Computed values

Crystal	Symmetry	System	measured	Method	Result
CaMnSi	P4/nmm	(100) surface, 5.8 Å film	-	DFT-PBEsol	average distance from each atom to its closest neighbor 2.529 angstrom; extent of the slab's atomic coordinates along the surface normal 4.491 angstrom; smallest interatomic separation 2.300 angstrom
In1 N4 Sc1 Y2	R-3m	(11-20) surface plane, t_film = 8.5 Å	-	DFT-PBE	γ_surf 2.04 J/m2
Pd1 Pt1 Si2	Pmc2_1	(010) surface plane, t_film = 6.1 Å	-	DFT-PBE	E_vac − EF 4.89 eV
C2 K2 Pt1	P-3m1	(11-20) surface plane, t_film = 10.2 Å	-	DFT-PBEsol	γ_surf 0.40 J/m2
Co1 Ge4 Ni1 Pd2	Pm	Ga_{Ge} (site 1 of 4), 6.25% Ga doping	-	DFT (LDA)	near-Fermi-level density of states (DOS, window half-width ≈ 0.4 eV) 0.339 states/eV per atom
InS	P-6m2	sheet, 3 layers	bulk InS (β, orthorhombic): smallest direct gap = 2.58 eV	r2SCAN+D3(BJ)	calculated Eg (direct) 1.615 eV
Cd2SSe	P4/mmm	(110) surface, 5.5 Å film	-	r2SCAN+rVV10	VBM depth below vacuum 5.52 eV
In1 N1	-	(11-20)-oriented film, ca. 7 Å thick, outermost indium exchanged for gallium	-	HSE06@PBE	calculated energy gap 1.88 eV